{"compound": "clean Cu(111) vs. amorphous Al2O3 with 7.2 OH/nm²", "system": "initial uptake of HfCl4 after the inhibitor bis(dimethylamino)dimethylsilane (100 Pa; a layer with a one-molecule gap in each cell wherever it stays), precursor partial pressure 10 Pa", "method": "transition-state theory on optB88-vdW//r2SCAN+rVV10 (no better than guessing on published processes)", "remark": "r2SCAN+rVV10 missed its lab check on sticking probabilities; first steps on ideal surfaces, not a film's selectivity; one patch of a glass that a learned potential made; the limits are for a further step that takes 1 s or no time; the slab has a lower form; this approach missed its lab check on selectivity", "lower bound on the base-10 logarithm of the uptake rate on Cu(111) relative to Al2O3 at 150 °C": -8.1, "upper limit of the log10 uptake-rate ratio Cu(111)/Al2O3 at 150 °C": 0.0}